Computed values

compound; case; method; remark; result
Sn(tBu)(NMe2)3 adsorbed on α-cristobalite SiO2(101) with 4.9 single silanols per nm²; coverage 0.61 per nm², intact; r²SCAN+rVV10; this method missed its lab check; E_ad (negative values indicate attraction to the surface) -1.35 eV
4H-SiC (space group P6₃mc) in which N replaces 2.08% of the C atoms (1.0×10²¹ cm⁻³); periodically repeated neutral dopants, k site coordinated by 4 Si, r2SCAN lattice constants of the pristine host, site symmetry 3m, no SOC; HSE06 on r²SCAN geometries; "not checked against measurements; another form is close in energy, and other methods may prefer it"; "doped-to-undoped band velocity ratio at the Fermi surface, corrected for supercell band folding 1.03; spectral weight of the unfolded band at the Fermi surface 98 %; N contribution to the band at the Fermi level 3.0 %; contribution of the replaced host atom to the band at the Fermi surface before doping 0.9 %"
SO2 adsorbed on bare Ge(100), with buckled dimers (p(2×2)); coverage 0.78 per nm², intact; HSE06-D3//r²SCAN+rVV10; the same calculation in r2SCAN+rVV10 missed its lab check; E_ad (negative values indicate attraction to the surface) -1.40 eV
hydroxylated monoclinic HfO2(001) (bridging OH density 7.6 nm⁻²); band of the O-H stretch of hydrogen-bonded OH bonded to two Hf (3 modes per cell) at the reacting site before the step O-H* + HfCl4 → O-HfCl3* + HCl, 1.1 nm² supercell; DFT-PBEsol; -; average interatomic distance in the bonds that stretch 1.002 Å